Calculated properties

At the transition-state theory on optB88-vdW//r2SCAN+rVV10 level, tetrakis(ethylmethylamido)hafnium adsorbed on a full inhibitor layer of aniline (bound by aniline → C6H6N* + ½ H2; 2.0 per nm²), less one molecule per cell, on clean (110) facet of W (cell footprint 1.48 nm², gas pressure set to 10 Pa) (remark: not checked against measurements; with estimated vibrations) shows a log10 θeq of the intact molecule at 250 °C, neglecting reactions of -3.6.
According to LDA, anatase TiO2 ((001) film at 0% biaxial strain, space group I41/amd, the ideal anatase cell's axes a ≤ b, single domain at 0 K and fixed strain) (remark: the same calculation in r2SCAN+rVV10 missed its lab check) has a large-signal εr (E ⊥ film plane, ±1 MV/cm) of 27.4, an out-of-plane induced polarization at 1 MV/cm of 2.34 μC/cm2 and an ESD (1 MV/cm, field normal to film) of 1.17 J/cm³.
At the r2SCAN+rVV10 level, a short-circuited Rh(111)/HfO2(111)/Rh(111) capacitor with the film in the ferroelectric Pca2_1 phase (6 cation planes thick, fcc Rh strained to fit the film, abrupt single-domain model, polarization counted from cubic fluorite, at the interface that the polarization points toward) (remark: not checked against measurements) shows a d(outermost film cations–first electrode plane) of 2.73 Å, a first-layer buckling of the electrode of 0.19 Å, a σ_Bader (electrode half next to the interface) of -1.18 e/nm², an average Bader charge of the film's outermost O atoms of -1.25 e and a height of the film's outermost O atom relative to its last cation plane of 0.77 Å.
According to PBEsol, epsilon-Cu3Sn (space group Pmmn) (with the a axis shorter than b) (remark: not checked against measurements) has a resistivity–mean free path product for transport along a, constant-λ approximation of 9.37 ×10⁻¹⁶ Ω m², a resistivity–mean free path product for transport along b, constant-λ approximation of 9.31 ×10⁻¹⁶ Ω m², a c-axis ρ₀λ figure of merit in the constant-mean-free-path approximation of 10.2 ×10⁻¹⁶ Ω m² and a (ρ₀λ)_avg, average over transport directions, constant mean free path of 9.60 ×10⁻¹⁶ Ω m².
According to r2SCAN+rVV10, the etch step (*N)2(*NH)SiF + HF(g) + NH3(g) → (*N)2SiF2···*NH2 + NH3(g) (HF adding across the Si-N back bond (to *NH), with NH3 as the proton's relay) on β-Si3N4(0001) at surface densities of 6.0 F nm⁻² and 6.0 NH nm⁻² (cell area 1.50 nm²) (remark: not checked against measurements) has a total adsorption energy of the two co-adsorbed reactants (negative for exothermic adsorption) of -1.29 eV, an overall reaction energy (isolated reactants to isolated products) of 0.14 eV, a reaction energy before product desorption (relative to isolated reactants) of -0.37 eV and a desorption energy of the gas-phase product of 0.51 eV.
According to r2SCAN+rVV10, a substitutional B impurity at the As site (BAs) in cubic In3AlAs4 (space group P-43m) (alloy with an ordered atomic arrangement) has a number of singly occupied orbitals in the 0 charge state of 0.0, a number of singly occupied orbitals in the -1 charge state of 1, a number of singly occupied orbitals in the -2 charge state of 0.0 and a μ_B in the PAW sphere at defect charge state q = -1 of 0.17 Bohr magnetons.
At the LAK on r2SCAN geometries level, a Zn atom (neighbours O at 1.82, 1.91 and 2.13 Å; nearest metal Ga at 2.73 Å; 1.85 Å from the defect) at an O vacancy (charge +1; the missing O was bonded to 1 In and 3 Zn; nearest metals Zn at 1.9 Å, In at 1.9 Å, Zn at 2.3 Å, Zn at 2.5 Å and Zn at 3.5 Å) in a-In–Ga–Zn–O with cation ratio In:Ga:Zn = 1:1:2 (remark: a learned potential made the glass; this form is never the stable one in HSE06) shows a Ns↑ − Ns↓ in the atom's PAW sphere of 0.016 electrons, a p-projected spin density integrated over the atomic PAW sphere of 0.038 electrons and a d-orbital spin population in the atom's PAW sphere of 0.025 electrons.
At the r2SCAN+rVV10//rev-vdW-DF2 level, Ru(cymene) adsorbed on Ru(10-11) (cymene: p-cymene) (remark: the same calculation in rev-vdW-DF2 missed its lab check) shows a formation energy relative to Ru(s), CH4(g) and H2(g) of 7.59 eV.
At the r²SCAN level, an In atom (neighbours O at 2.04, 2.12, 2.22, 2.28 and 2.48 Å; nearest metal Ga at 2.99 Å; 2.04 Å from the defect) with the most spin in its sphere at an O vacancy (charge +1; the missing O was bonded to 2 In and 2 Zn; nearest metals Zn at 1.8 Å, In at 2.0 Å, Zn at 2.1 Å, In at 2.4 Å and Ga at 3.4 Å) in amorphous InGaZnO4 (cooled at 270 K/ps) (remark: a learned potential made the glass; it may ionize in a larger cell; this form is never the stable one in HSE06) shows a Ns↑ − Ns↓ in the atom's PAW sphere of 0.074 electrons, a p-projected spin density integrated over the atomic PAW sphere of 0.044 electrons and a d-orbital spin population in the atom's PAW sphere of 0.005 electrons.
According to rev-vdW-DF2, the reaction SiIOCH3* → CH3O* + SiI* on Si-terminated TaSi2(10-12) has a d(O–Si) at the transition state for the bond being cleaved of 2.21 Å, a modulus of the imaginary harmonic frequency of the transition structure on a rigid slab of 99 1/cm, a q_Bader(ads) at the TS of -0.87 e and a zero-point energy correction to the forward activation energy of -0.02 eV.
At the r2SCAN-D4//ωB97X-D3(BJ) level, gaseous Ti(O)H2 (name: dihydridooxotitanium) (remark: not checked against measurements) shows an IP_vert of 10.37 eV, an adiabatic ionisation potential (AIP) for forming the rearranged cation of 7.39 eV, a vertical electron affinity of 1.38 eV, an adiabatic electron affinity of 1.67 eV and an anion VDE of 1.98 eV.
At the r²SCAN level, an O atom (bonded to 3 Ga; 3.82 Å from the defect) at interstitial H (charge +1; as a hydroxyl; nearest metals Ga at 2.5 Å, Ga at 2.6 Å, Ga at 2.9 Å, Ga at 3.0 Å and Ga at 3.3 Å) in a-Ga2O3 (remark: not checked against measurements; a learned potential made the glass; without the cell's charged background, about 0.2 eV higher per unit of positive charge; with the core hole its sign may differ) shows an O 1s binding energy shift without final-state effects, relative to the O average in the defect-free film of -0.07 eV and a ΔEB(O 1s, initial state) with respect to the same site in the defect-free cell of 0.04 eV.
According to optB86b-vdW on r2SCAN geometries, Ag diffusion via vacancies in trigonal ditantalum carbide (space group P-3m1) (replacing tantalum, with a tantalum-site vacancy as its partner) (remark: the same calculation in r2SCAN missed its lab check) has an extrinsic diffusion activation energy (fixed vacancy concentration) of 2.13 eV.
According to r2SCAN + transition-state theory with a kT/h prefactor, O-vacancy defect near the interface of an amorphous HfO2 film on amorphous In2O3 (0.6 Å into the amorphous In2O3 from interface 1, total charge +1, reaction: H in the O vacancy → the vacancy + H on a nearby anion) (remark: one path at one site in one model; not checked against measurements) has an order of magnitude, log10(k/s⁻¹), of the forward rate with zero-point vibrational energy correction at 125 °C of -0.5 and an order of magnitude, log10(k/s⁻¹), of the forward rate with zero-point vibrational energy correction at 400 °C of 5.2.
According to scalar-relativistic r2SCAN, a free pair of neutral krypton and niobium atoms (unrestricted formalism, lowest electronic state obtained) has an expectation value of the total spin-squared operator S² at r = 1.3 Å of 0.75, an expectation value of the total spin-squared operator S² at r = 1.4 Å of 3.76, an expectation value of the total spin-squared operator S² at r = 1.5 Å of 3.77, an expectation value of the total spin-squared operator S² at r = 1.6 Å of 8.76, an expectation value of the total spin-squared operator S² at r = 1.8 Å of 8.76 and an expectation value of the total spin-squared operator S² at r = 2 Å of 8.76.
At the HSE06 level, a substitutional Sn impurity at the Sb site (SnSb) in zinc-blende indium monoantimonide (remark: this method missed its lab check) shows a maximum stable charge state, q_max of 0.00 e and a lowest thermodynamically stable charge state of -1 e.
According to HSE06 + Boltzmann transport with a constant mean free path, AlB2-type zirconium boride (r²SCAN geometry) (remark: the same calculation in r2SCAN missed its lab check) has an initial slope dρ_H/dB of the ordinary Hall resistivity for B ∥ a at 295 K (negative if electron-like) of -18.1 ×10⁻¹⁰ m³/C, a 295 K low-field ordinary Hall coefficient (B along c, electrons negative, holes positive) of -11.6 ×10⁻¹⁰ m³/C and a direction-averaged ordinary low-field Hall coefficient RH at 295 K (negative for electrons) of -16.0 ×10⁻¹⁰ m³/C.
At the transition-state theory on HSE06-D3(BJ)//r2SCAN+rVV10 with a ωB97M-V cluster correction level, the etch step (*GeH)(*Si)2SiH + HF(g) → (*GeH)(*Si)SiHF + *SiH (HF breaking the Si-Si back bond) on Si0.5Ge0.5(100)-(2×1):H (one H per dimer atom) (attack on the 2.36 Å bond of Si, initial distances to H, Si, Si and Ge of 1.49, 2.35, 2.36 and 2.46 Å respectively, 1.22 nm² slab cell) (remark: r2SCAN+rVV10 missed its lab check on barriers; one random arrangement of the alloy) shows a log₁₀ of the barrier-crossing rate (s⁻¹ per free site) from the gas phase at 25 °C and 1 Torr of -22.5, a log₁₀ of the barrier-crossing rate (s⁻¹ per free site) from the gas phase at 250 °C and 1 Torr of -11.4, a log₁₀ of the barrier-crossing rate (s⁻¹ per free site) from the gas phase at 600 °C and 1 Torr of -5.4, a log10(k/s⁻¹) for barrier crossing from the adsorbed state at 25 °C of -16.5 and a log10(k/s⁻¹) for barrier crossing from the adsorbed state at 250 °C of -4.3.
At the PBEsol level, the band of the scissor of SiH2 bonded to two Si (one mode per cell) at the reacting site after the step Si2H6(g) → Si2H5* + H* (at two bonded surface atoms (bare Si and bare Si)) on Si(110) with adsorbed H covering the rest of the surface (1.3 nm² surface cell) (remark: the product may have lower forms) shows a harmonic normal-mode frequency of 855 1/cm.
According to r²SCAN, O bound to the Si vacancy in cubic trimolybdenum silicide (space group Pm-3n) (O coordinated to 4 Mo, one Mo atom shifted from its own site onto the Si sublattice) (remark: rough, from a coarse k-mesh) has a defect relaxation volume of 3.5 Å3.
According to rev-vdW-DF2, Ni(PF3)2 on a NiSi(010) surface terminated by both Ni and Si atoms (indexed with b < a < c) (remark: this method missed its lab check) has an E_f (vs. Ni(s), HF(g), PH3(g), H2(g)) of -5.14 eV.
According to r2SCAN-D4//ωB97X-D3(BJ), the gas-phase dissociative electron attachment e⁻ + GeH2Ph → GeHPh⁻ + H (remark: not checked against measurements) has a thermodynamic threshold energy at 0 K of 1.11 eV.
At the r²SCAN level, hexagonal gallium mononitride (space group P6_3mc) (WZ, (11-20)[0001] shear loading, other σij = 0) shows a bond distance r_Ga–N (bond with the largest elongation, shear strain 17.5%) of 1.999 Å, a bond distance r_Ga–N (bond with the largest elongation, shear strain 21%) of 2.014 Å, a bond distance r_Ga–N (bond with the largest elongation, shear strain 24.5%) of 2.030 Å, a bond distance r_Ga–N (bond with the largest elongation, shear strain 28%) of 2.050 Å and a bond distance r_Ga–N (bond with the largest elongation, shear strain 31.5%) of 2.074 Å.
At the HSE06 on r2SCAN geometries level, an O atom (neighbours Ga at 1.82 Å (which has 3 O), Ga at 1.87 Å (4 O), Zn at 1.96 Å (4 O); 2.89 Å from the defect) at an O vacancy (charge +1; the missing O was bonded to 3 Ga; nearest metals Ga at 1.7 Å, Ga at 1.9 Å, Ga at 2.2 Å, Ga at 3.4 Å and Ga at 3.5 Å) in a-In–Ga–Zn–O with cation ratio In:Ga:Zn = 1:3:2 (remark: a learned potential made the glass; this form is never the stable one in HSE06) shows a Ns↑ − Ns↓ in the atom's PAW sphere of 0.004 electrons and a p-projected spin density integrated over the atomic PAW sphere of 0.055 electrons.